First-principles data

1. TaIr5 (Cmmm): vdW-DF2 DOS within ~0.2 eV of EF 0.708 states/eV per atom
2. Ni5Ir (No. 189): HSE06 DOS within ~0.2 eV of EF 0.332 states/eV per atom, electron spin polarization in an energy window around EF -39.90 %, maximum site-projected spin moment 0.993 Bohr magnetons
3. AgInBi (Immm), (001) surface, 5.9 Å film: HSE06 DOS within ~0.2 eV of EF 0.626 states/eV per atom
4. W5As4 (No. 87), (110) surface plane, 20.3 Å thick: GGA-PBEsol DOS within ~0.2 eV of EF 0.476 states/eV per atom
5. Ti (R-3m), (11-20) surface, 7.2 Å film: r²SCAN DOS within ~0.2 eV of EF 1.204 states/eV per atom
6. ZnCuLa4 (No. 123), (110) surface plane, 5.2 Å thick: r²SCAN DOS within ~0.2 eV of EF 1.298 states/eV per atom
7. VMoC2 (No. 164): r²SCAN DOS within ~0.2 eV of EF 0.773 states/eV per atom, Fermi velocity averaged over the Fermi surface 2.993 10⁵ m/s
8. SnIn2Ag2 (No. 127), (100) surface plane, 12.3 Å thick: HSE06 (remark: doubtful) DOS within ~0.2 eV of EF 0.307 states/eV per atom
9. CoMoTiHf (No. 216): HSEsol DOS within ~0.2 eV of EF 0.435 states/eV per atom, Fermi velocity averaged over the Fermi surface 5.798 10⁵ m/s
10. GaTi2Ge3, thin film exposing the (010) face, roughly 11 angstroms thick, using the ordered phase's crystallographic axes, outermost titanium atoms replaced by niobium: GGA-PBEsol DOS within ~0.2 eV of EF 0.537 states/eV per atom
11. Ta4HfSi3 (No. 140), (101) surface plane, 6.8 Å thick: GGA-PBEsol DOS within ~0.2 eV of EF 0.720 states/eV per atom
12. La5Ga4Al (P4/mmm), (101) surface, 10.9 Å film: GGA-PBEsol DOS within ~0.2 eV of EF 0.832 states/eV per atom
13. SrCaNiZn (R3m), (11-20) surface, 6.3 Å film: r2SCAN+rVV10 DOS within ~0.2 eV of EF 0.687 states/eV per atom
14. IrLa2 (No. 164), (10-10) surface plane, 10.9 Å thick: r2SCAN+SOC DOS within ~0.2 eV of EF 0.959 states/eV per atom
15. AlNi2V (No. 225), (110) surface plane, 10.1 Å thick: mBEEF DOS within ~0.2 eV of EF 0.831 states/eV per atom
16. SnVS2Se2 (No. 6), nanosheet, 1L nanosheet: rev-vdW-DF2 DOS within ~0.2 eV of EF 0.457 states/eV per atom, electron spin polarization in an energy window around EF 45.29 %, maximum site-projected spin moment 0.786 Bohr magnetons
17. Ga4Ni2Ca3 (No. 12), (010) surface plane, 6.4 Å thick: LDA DOS within ~0.2 eV of EF 0.705 states/eV per atom
18. Zr3NO (R-3), (0001) surface, 10.4 Å film: HSE06 DOS within ~0.2 eV of EF 0.426 states/eV per atom
19. Ni2Cu (C2/c): GGA-PBEsol DOS within ~0.2 eV of EF 1.586 states/eV per atom, electron spin polarization in an energy window around EF -73.83 %, maximum site-projected spin moment 0.464 Bohr magnetons
20. Mo4V3 (No. 139): HSE06 DOS within ~0.2 eV of EF 0.489 states/eV per atom
21. CuRu4Ti5 (No. 83), (101) surface plane, 11.1 Å thick: r²SCAN DOS within ~0.2 eV of EF 0.754 states/eV per atom
22. BiAu, thin film exposing the (10-10) face, slab thickness of about 12 Å: LDA DOS within ~0.2 eV of EF 0.394 states/eV per atom
23. GaPtSi (No. 129): GGA-PBEsol DOS within ~0.2 eV of EF 0.336 states/eV per atom
24. Ga2Ni2YMg (No. 164): GGA-PBEsol DOS within ~0.2 eV of EF 0.608 states/eV per atom, G_VRH 44.44 GPa, VRH-averaged elastic modulus E 116.3 GPa, elastic stiffness coefficient c11 199.5 GPa, elastic stiffness coefficient c12 82.51 GPa, elastic stiffness coefficient c13 61.88 GPa
25. ordered YTe0.5Se0.5 (No. 194): optPBE-vdW DOS within ~0.2 eV of EF 0.317 states/eV per atom
26. NiRu2Mo3 (No. 187), (11-20) surface plane, 5.4 Å thick: r2SCAN+rVV10 DOS within ~0.2 eV of EF 1.107 states/eV per atom
27. YPd2Zn4 (P42/mnm), (100) surface, 11.0 Å film: TASK DOS within ~0.2 eV of EF 0.405 states/eV per atom
28. BaBi3 (Pm-3m), (311) surface, 4.6 Å film: r²SCAN DOS within ~0.2 eV of EF 0.514 states/eV per atom
29. Al3Ag (No. 129), (100) surface plane, 10.1 Å thick: HISS DOS within ~0.2 eV of EF 0.351 states/eV per atom
30. Al4Ag3 (No. 166), (10-11) surface plane, 7.6 Å thick: r²SCAN DOS within ~0.2 eV of EF 0.353 states/eV per atom
31. Ga6Au3Sr2 (No. 189), (10-10) surface plane, 13.6 Å thick: AM05 DOS within ~0.2 eV of EF 0.374 states/eV per atom
32. Al4CoRh5 (No. 123), (110) surface plane, 4.2 Å thick: r²SCAN DOS within ~0.2 eV of EF 0.570 states/eV per atom, electron spin polarization in an energy window around EF -20.25 %, maximum site-projected spin moment 2.248 Bohr magnetons